Sc3TaN4 [P63/mmc] (start: r²SCAN) was studied in G0W0 from r2SCAN, where its quasiparticle weight Z at the Fermi level by G0W0 from r2SCAN equals 0.70, its narrowing of the bands at the Fermi level by G0W0 from r2SCAN equals -22 % and its occupied bandwidth by G0W0 from r2SCAN equals 8.07 eV.
Within G0W0 from r2SCAN, LiIn2S4 [Fd-3m] (start: r²SCAN) is found to have a quasiparticle weight Z at the Fermi level by G0W0 from r2SCAN of 0.58, a narrowing of the bands at the Fermi level by G0W0 from r2SCAN of 1 % and an occupied bandwidth by G0W0 from r2SCAN of 5.65 eV.
Within G0W0 from r2SCAN, Ba2HfNbO6 [Fm-3m] (start: r²SCAN) is found to have a quasiparticle weight Z at the Fermi level by G0W0 from r2SCAN of 0.60, a narrowing of the bands at the Fermi level by G0W0 from r2SCAN of 12 % and an occupied bandwidth by G0W0 from r2SCAN of 0.55 eV.
Within G0W0 from r2SCAN, Ta3O5F4 [P21] (start: r²SCAN) is found to have a quasiparticle weight Z at the Fermi level by G0W0 from r2SCAN of 0.59, a narrowing of the bands at the Fermi level by G0W0 from r2SCAN of 3 % and an occupied bandwidth by G0W0 from r2SCAN of 0.52 eV.
Cs3In5F12 [Im-3m] (start: r²SCAN) was studied in G0W0 from r2SCAN, where its quasiparticle weight Z at the Fermi level by G0W0 from r2SCAN equals 0.60, its narrowing of the bands at the Fermi level by G0W0 from r2SCAN equals -3 % and its occupied bandwidth by G0W0 from r2SCAN equals 2.33 eV.
Zr8S13Cl [R3] (start: r²SCAN) was studied in G0W0 from r2SCAN, where its quasiparticle weight Z at the Fermi level by G0W0 from r2SCAN equals 0.67, its narrowing of the bands at the Fermi level by G0W0 from r2SCAN equals -5 % and its occupied bandwidth by G0W0 from r2SCAN equals 0.95 eV.
Within G0W0 from r2SCAN, InSn4Sb7 [P3m1] (start: r²SCAN) is found to have a quasiparticle weight Z at the Fermi level by G0W0 from r2SCAN of 0.75, a narrowing of the bands at the Fermi level by G0W0 from r2SCAN of -1 % and an occupied bandwidth by G0W0 from r2SCAN of 12.28 eV.
Within G0W0 from r2SCAN, NaCaIn4N4 [P2/m] (start: r²SCAN) is found to have a quasiparticle weight Z at the Fermi level by G0W0 from r2SCAN of 0.63, a narrowing of the bands at the Fermi level by G0W0 from r2SCAN of -3 % and an occupied bandwidth by G0W0 from r2SCAN of 6.44 eV.
NaSnS2 [Fd-3m] (start: r²SCAN) was studied in G0W0 from r2SCAN, where its quasiparticle weight Z at the Fermi level by G0W0 from r2SCAN equals 0.64, its narrowing of the bands at the Fermi level by G0W0 from r2SCAN equals -1 % and its occupied bandwidth by G0W0 from r2SCAN equals 1.11 eV.
Within G0W0 from r2SCAN, K2SnNb3O8F [Cm] (start: r²SCAN) is found to have a quasiparticle weight Z at the Fermi level by G0W0 from r2SCAN of 0.60, a narrowing of the bands at the Fermi level by G0W0 from r2SCAN of 8 % and an occupied bandwidth by G0W0 from r2SCAN of 0.69 eV.